Calculated properties

At the GGA-PBEsol level, the Ta-Rh compound Ta$_5$Rh (space group P4/mmm, #123) shows a wavenumber of the lowest-lying optical phonon at the Brillouin zone centre (negative if imaginary) of 73.37 cm⁻¹. At the r2SCAN+SOC level, Sr3SeTeS (space group C2/m) (remark: doubtful: it includes the strain energy of another functional's geometry) shows a formation enthalpy of -2.3 eV per atom. At the HSE level, the point defect Rb$_{\mathrm{Ba}}$ in K2NiF4-type Ba$_2$ZrO$_4$ (1 out of 10) shows a calculated largest gap near E$_F$ of 4.373 eV, a calculated electronic gap between occupied and empty levels of 0.066 eV, a net magnetic moment of the simulation cell (spin only) of 1 μB and a maximum spin magnetic moment on a single atom of 0.328 μB. According to r²SCAN, the (100) surface of Be4B (space group P4/nmm) (10.0 Å film) has a WF of 4.8 eV.